First-principles data

slab model of the monoclinic Hf0.5Zr0.5O2 (-111) surface (P21/c, free-standing, 6 cation layers), Hf and Zr in alternate planes, bare, doped with 1 Ta for Hf and 1 N for O per 44 Å² cell, dopants in the second cation layer by r2SCAN on r2SCAN+rVV10 geometries (remark: not checked against measurements) → solution energy (taking up monoclinic TaON and giving off monoclinic HfO2) 0.285 eV per Ta, change on doping in the vacuum-level step (face near the dopants minus far face) 0.10 eV